Simulation summary

With mBEEF, we obtain for CsKMg2Sb2 (P4mm) a volume of 35.4 Å³ per atom.

Calculations on the gallium carbide Ga4C3 (R-3m) (+1.6% biaxial strain in the (0001) plane) with hybrid DFT (HSE06) yield a volume of 12.6 Å³ per atom.

With DFT-PBEsol, we obtain for Sn2HfSiO8 (C2/m) a volume of 11.0 Å³ per atom.

Calculations on TiSi2C3 (P3m1) (-0.5% biaxial strain in the (10-10) plane) with DFT (r2SCAN) yield a volume of 11.2 Å³ per atom.

With DFT-PBEsol, we obtain for the Ca-Tl-Al compound Ca2Tl3Al (Cm) a volume of 26.4 Å³ per atom.

With N12, we obtain for the V-Fe-Co-Ga compound VFeCoGa (F-43m) (+1.6% biaxial strain in the (001) plane) a volume of 11.5 Å³ per atom.

Calculations on InGa2PAs2 (Imm2) with hybrid DFT (HSE06) yield a volume of 23.8 Å³ per atom.

Calculations on Cd4HgSSeTe3 (Cm) with DFT-PBEsol yield a volume of 30.9 Å³ per atom.

Calculations on InAl3As2Sb2 (R3m) with HISS yield a volume of 27.0 Å³ per atom.

Calculations on Y2ScPt6Pd3 (C2/m) (+1.5% biaxial strain in the (010) plane) with DFT-PBEsol yield a volume of 16.6 Å³ per atom.

Calculations on the Ta-Ni compound Ta3Ni (Pm-3n) with SOGGA yield a volume of 15.9 Å³ per atom.

With DFT (r2SCAN), we obtain for the V-Zn-Fe compound V2Zn5Fe (C222) (remark: doubtful: two programs disagree under PBEsol) a volume of 13.4 Å³ per atom.